Crystal & Space group & Functional & Result \\
\hline
C$_{20}$H$_{13}$ClN$_{2}$O$_{3}$S & P$\bar{1}$ & r2SCAN+rVV10 & electrons per atom (filled shells, C 2p) 2.8; band centre from the valence band top (filled shells, C 2p) -4.75 eV; electrons per atom (filled shells, H 1s) 0.7; band centre from the valence band top (filled shells, H 1s) -5.56 eV; electrons per atom (filled shells, O 2p) 4.5; band centre from the valence band top (filled shells, O 2p) -3.42 eV \\
Cs$_{2}$Tl$_{3}$Sb & C2/c & r2SCAN meta-GGA & quadrupole coupling size (Sb) 211 MHz; highest NQR line (Sb) 57.6 MHz \\
Ir$_{11}$Zn$_{6}$B$_{5}$ & Pmm2 & r2SCAN meta-GGA & electrons per atom (filled shells, Ir 5d) 8.1; band centre from the Fermi level (filled shells, Ir 5d) -3.38 eV; electrons per atom (filled shells, Zn 3d) 10; band centre from the Fermi level (filled shells, Zn 3d) -7.29 eV; electrons per atom (filled shells, B 2p) 2.6; band centre from the Fermi level (filled shells, B 2p) -5.43 eV \\
Sn$_{2}$WF$_{8}$ & C2/m & r2SCAN+U+rVV10 & electron mass (along c) 9.2 m_e; electron mass (along b) 36 m_e \\
C$_{6}$H$_{8}$Ag$_{2}$N$_{4}$O$_{6}$S & P$\bar{1}$ & r2SCAN+rVV10 & hole mass (at 2° from c) 3.6 m_e; hole mass (at 2° from b) 16 m_e \\
La$_{2}$Ni$_{3}$Ga$_{4}$Al & P$\bar{4}$m2 & r2SCAN meta-GGA & quadrupole coupling size (Al) 4.67 MHz; highest NQR line (Al) 1.40 MHz \\
MoRh$_{4}$Zn$_{3}$ & P4/mmm & r2SCAN meta-GGA & states at the Fermi level per eV per atom of its element (Mo 4d) 1.09; states at the Fermi level per eV per atom of its element (Rh 4d) 0.34; states at the Fermi level per eV per atom of its element (Zn 3d) 0.008 \\
USiSe & I4/mmm & r2SCAN meta-GGA & absorption of a small sphere in water (400 to 700 nm) 13 μm²/μm³; absorption of a small sphere in water (700 to 1350 nm) 7.1 μm²/μm³ \\
FrYPo$_{2}$ & P6$_{3}$/mmc & r2SCAN+SOC & valence spin splitting 0.00 meV; valence spin splitting coefficient α 0.00 eV Å; conduction spin splitting 0.00 meV; conduction spin splitting coefficient α 0.00 eV Å \\
Zn$_{3}$SnS$_{2}$F$_{6}$ & P$\bar{3}$m1 & r2SCAN meta-GGA & hole mass (in the ab plane) 13 m_e; hole mass (along c) 5.3 m_e \\
Ca2Ga3Al & Cm & r2SCAN meta-GGA & field gradient Vzz (Al) 0.73 ×10²¹ V/m²; field gradient's asymmetry (Al) 0.78; quadrupole coupling size (Al) 2.59 MHz; highest NQR line (Al) 0.711 MHz \\
Nb$_{6}$RuIr$_{5}$ & C2/m & r2SCAN meta-GGA & field gradient Vzz (Ru) 6.53 ×10²¹ V/m²; field gradient's asymmetry (Ru) 0.07; quadrupole coupling size (Ru) 72.7 MHz; highest NQR line (Ru) 21.8 MHz \\
PdV$_{3}$O$_{9}$ & C2/c & HSE06 hybrid DFT & computed least direct gap 1.62 eV \\
TiP & P63/mmc & r2SCAN meta-GGA & elastic constant (C11) 240 GPa; elastic constant (C12) 85.1 GPa; elastic constant (C13) 99.4 GPa; elastic constant (C33) 269 GPa; elastic constant (C44) 140 GPa \\
RaMnCl$_{5}$ & Cc & r2SCAN+U+rVV10 & volume 25.6 Å³/atom \\
C$_{9}$H$_{11}$ClN$_{2}$O & P$\bar{1}$ & r2SCAN+rVV10 & energy above hull 156 meV/atom; cohesive energy 4.78 eV/atom; density 1.42 g/cm³ \\